Computed values

| formula | system | method | remark | shortest O-Hf bond length between adsorbate and surface [Å] | largest Δr(O–H) upon adsorption [Å] | largest Δr(C–O) upon adsorption [Å] | largest change in C–C bond distance upon adsorption [Å] |
|---|---|---|---|---|---|---|---|
| acetylacetone (enol) adsorbed on amorphous HfO2 with 6.7 F per nm² | undissociated, 0.84 molecules/nm² | r²SCAN+rVV10 | one small patch, and a learned potential made the glass; the surface is metastable, as it has a lower form | 2.29 | -0.035 | 0.017 | -0.013 |